Simulation summary

r²SCAN gives Rb2InBiBr6 in Fm-3m a formation energy of -1.39 eV/atom.
HSE06 predicts that Ag2MoBr6 in R-3 has a net magnetic moment of 0.22 μB/atom.
HSE06 predicts that La4BiS7 in P-4m2 (at p = 2 GPa) has a calculated band gap of 0.00 eV.
HSE06+D3 gives C2H6N4Se2 in P21/c (at p = 4.5 GPa) a calculated smallest direct gap of 1.813 eV.
LDA gives Fe4PdPtB4 in P4/m (AFM, alternating (001) planes) a density of states within about 0.4 eV of the Fermi level of 0.962 states/eV per atom and a largest spin moment on one atom of 1.607 μB.
When unstrained PbSnS2 (Pnma) is measured, the optical gap is 1.05 eV. HSE06 predicts that PbSnS2 in Amm2 (-1% equibiaxial strain in (001)) has a calculated band gap of 0.83 eV.
SevenNet-0 (machine-learned potential) predicts that Co2Ni3Pt5Cu6 in P1 (62% unlike-species pairs, P1 ordering) has a volume of 12.8 Å³/atom.
r²SCAN gives KCdCO3H in P-6m2 (with the lattice vectors of KCdCO3F) a mean distance to the nearest neighbour of 1.763 Å and a mean distance from the H site to its 2 nearest neighbours of 2.218 Å.
r2SCAN+rVV10 gives iron(III) iodide (FeI3) in R-3 (with the lattice vectors of RuI3) a largest spin moment on one atom of 3.836 μB.
LDA gives Mg4RhPd2Ag in R-3m a density of states within about 0.2 eV of the Fermi level of 0.413 states/eV per atom.
TM gives Pd3Cu3Sn2 in Pmmm a density of states within about 0.2 eV of the Fermi level of 0.413 states/eV per atom.
HSE06 predicts that K5CuAs2 in R-3m has a calculated band gap of 1.30 eV.
LDA gives LiNi2 in Fd-3m a bulk modulus of 146 GPa.
rMS-RPBEl predicts that MnPtNi2 in P4/mmm has a density of states within about 0.2 eV of the Fermi level of 0.596 states/eV per atom, a mean Fermi velocity of 4.220 10⁵ m/s, a spin polarisation near the Fermi level of 10.42 % and a largest spin moment on one atom of 3.591 μB.
r2SCAN+D3(BJ)-ATM+SOC gives NbSn4S6Se4 in P3m1 a volume of 23.7 Å³/atom.
r²SCAN gives W5Al2C3 in R-3m (-1.5% equibiaxial strain in (11-20)) a density of states within about 0.2 eV of the Fermi level of 0.590 states/eV per atom, an energy relative to the unstrained cell of 8.522 meV/atom and a mean in-plane stress, positive in tension of -6.931 GPa.